amorphous InGaZnO4, Ga atom (bonded to 4 O; 3.48 Å from the defect) at an O vacancy holding one H (charge +1; as H on metal; the missing O was bonded to 1 In and 3 Ga; nearest metals Ga at 2.0 Å, Ga at 2.3 Å, Ga at 2.4 Å, In at 2.5 Å and Ga at 3.7 Å) / r²SCAN (remark: such values missed their lab check; a learned potential made the glass) / quadrupole coupling C_Q of ⁷¹Ga: 17.5 MHz / field-gradient asymmetry η: 0.76